Computed values

ThZnAsN [R-3m]; r2SCAN+rVV10; average volume per atom 18.9 Å^3/atom
CsNa3LiCa2Lu9O18 [Cm]; r2SCAN; net magnetization 0.00 μB per atom
Zr3In [Cmcm]; r2SCAN; formation energy per atom -0.16 eV atom⁻¹
ZnGaGeAs3 [C222_1]; r2SCAN+rVV10; bulk modulus 73 GPa
Ca8Cr7VO32 [I222]; r2SCAN+U; average volume per atom 13.7 Å^3/atom
Cs2NaGdHF5 [I4mm]; r2SCAN; average volume per atom 18.9 Å^3/atom
Zr6PtCd [Pm-3]; r2SCAN; density ρ 8.41 g/cm^3; ΔE vs. competing phases 34 meV atom⁻¹; cohesive energy 5.44 eV atom⁻¹; DOS at EF 1.18 per eV per atom
Sr4Ti3Nb2O15 [R-3m]; the study of doping limits (r2SCAN, against HSE06's band edges); p-type Fermi-level pinning energy above the valence-band maximum 2.34 eV
pyrite-type rhodium ditelluride; r2SCAN; density ρ 8.66 g/cm^3; ΔE vs. competing phases 37 meV atom⁻¹; cohesive energy 3.76 eV atom⁻¹; DOS at EF 0.66 per eV per atom [experimental value: density = 8.84 g/cm³ (pyrite, polycrystal)]
Ag8Ru8O27 [C222]; r2SCAN; bulk modulus 147 GPa
Rb5CuSb2 [R-3m], (10-11) surface; HSE06, as a correction to r2SCAN+rVV10; HSE06 ionization potential of the most stable surface 2.03 eV; electron affinity χ calculated with HSE06 0.65 eV
ordered Sc0.8In0.2N [I4/m]; r2SCAN; formation energy per atom -1.71 eV atom⁻¹